First-principles data

CoGe [R-3m] was studied in PBEsol, where its formation energy equals -0.09 eV per atom.
Ga1 Se2 Tl1 [I4/mcm] was studied in PBEsol, where its bulk modulus equals 33 GPa.
Within HSE06@PBE, WMoTe4 [P-6m2] is found to have a computed band gap of 1.12 eV.
Within PBEsol, a sheet of SbTaC2 is found to have a computed smallest direct gap of 1.984 eV.